First-principles data

crystal; space group; case; functional; remark; net reaction energy per atom removed [eV]
LaCl3(10-10); -; reaction La* + 3 Cl* + SMe2(g) → La vacancy + LaCl3(SMe2)(g) at a top La atom (originally bonded to 8 Cl), 1.96 nm² cell; ωB97M-V//r2SCAN+rVV10; not checked against measurements; 4.34
β-ZrF4(100); -; reaction Zr* + 4 F* + 3 Htfac(g) → Zr vacancy + ZrF(tfac)3(g) + 3 HF(g) (tfac = trifluoroacetylacetonate) at a top Zr atom (originally bonded to 6 F), 1.54 nm² cell; RPBE//r2SCAN+rVV10; r2SCAN+rVV10 missed its lab check on which materials etch; 1.68
SnF4(s); I4/mmm; etch reaction SnF4(s) + 4 HCOOH(g) → Sn(HCOO)4(g) + 4 HF(g); r2SCAN+rVV10; -; 1.57
β-ZrF4(-111); -; reaction Zr* + 4 F* + SiH4(g) → Zr vacancy + ZrHF3(g) + SiH3F(g) at a top Zr atom (originally bonded to 6 F), 1.80 nm² cell; ωB97M-V//r2SCAN+rVV10; r2SCAN+rVV10 missed its lab check on which materials etch; 3.75
GaF3 (01-12) facet at its site of sixfold coordination; -; reaction Ga* + 3 F* + HNMe2(g) → Ga vacancy + GaF2(NMe2)(g) + HF(g) at a top Ga atom (originally bonded to 6 F), cell area 2.01 nm²; HSE06-D3(BJ)//r2SCAN+rVV10; r2SCAN+rVV10 missed its lab check on which materials etch; 4.30
InF3(01-12); -; reaction In* + 3 F* + Hdmae(g) → In vacancy + InF2(dmae)(g) + HF(g) (dmae = 2-dimethylaminoethoxide) at a top In atom (originally bonded to 6 F), 1.17 nm² cell; HSE06-D3(BJ)//r2SCAN+rVV10; r2SCAN+rVV10 missed its lab check on which materials etch; 4.01
(01-12) surface of α-AlF3 at its hexacoordinate site; -; reaction Al* + 3 F* + SiI4(g) → Al vacancy + AlF2I(g) + SiFI3(g) at a top Al atom (originally bonded to 6 F), cell area 1.92 nm²; rev-vdW-DF2//r2SCAN+rVV10; r2SCAN+rVV10 missed its lab check on which materials etch; 4.66
α-PdCl2(110); -; reaction Pd* + 2 Cl* + 2 H(Me2amd)(g) → Pd vacancy + Pd(Me2amd)2(g) + 2 HCl(g) (Me2amd = N,N'-dimethylacetamidinate) at a top Pd atom (originally bonded to 4 Cl), cell area 1.55 nm²; RPBE//r2SCAN+rVV10; r2SCAN+rVV10 missed its lab check on which materials etch; 2.00